Simulation summary

When YSc4In2N7 (C2/m) is calculated with GGA-PBEsol, the bulk modulus K is 191 GPa.

We ran EAM (force field) on Fe2Pt2PdNi (Cm) and found that its bulk modulus K is 202 GPa.